{"compound": "Al3NbZn3", "space_group": "R-3m", "method": "DFT-r2SCAN", "orbital-resolved DOS at E_F for Nb 4d (eV⁻¹ per Nb atom)": 0.42, "orbital-resolved DOS at E_F for Zn 3d (eV⁻¹ per Zn atom)": 0.006, "orbital-resolved DOS at E_F for Al 3p (eV⁻¹ per Al atom)": 0.23}
{"compound": "GaNiRh6", "space_group": "C2/m", "method": "DFT-r2SCAN", "orbital-resolved DOS at E_F for Ni 3d (eV⁻¹ per Ni atom)": 1.23, "orbital-resolved DOS at E_F for Rh 4d (eV⁻¹ per Rh atom)": 0.92, "orbital-resolved DOS at E_F for Ga 4s (eV⁻¹ per Ga atom)": 0.027, "orbital-resolved DOS at E_F for Ga 4p (eV⁻¹ per Ga atom)": 0.13}
{"compound": "Ba2LaO6Rh", "space_group": "Fm-3m", "method": "DFT-r2SCAN", "orbital-resolved DOS at E_F for Ba 5d (eV⁻¹ per Ba atom)": 0.073, "orbital-resolved DOS at E_F for La 5d (eV⁻¹ per La atom)": 0.11, "orbital-resolved DOS at E_F for La 4f (eV⁻¹ per La atom)": 0.040, "orbital-resolved DOS at E_F for Rh 4d (eV⁻¹ per Rh atom)": 1.97, "orbital-resolved DOS at E_F for O 2p (eV⁻¹ per O atom)": 0.23}
{"compound": "Pu2Rh2In", "space_group": "P4/mbm", "method": "DFT-r2SCAN", "orbital-resolved DOS at E_F for Pu 6d (eV⁻¹ per Pu atom)": 0.36, "orbital-resolved DOS at E_F for Pu 5f (eV⁻¹ per Pu atom)": 2.19, "orbital-resolved DOS at E_F for Rh 4d (eV⁻¹ per Rh atom)": 0.30, "orbital-resolved DOS at E_F for In 5s (eV⁻¹ per In atom)": 0.033, "orbital-resolved DOS at E_F for In 5p (eV⁻¹ per In atom)": 0.31}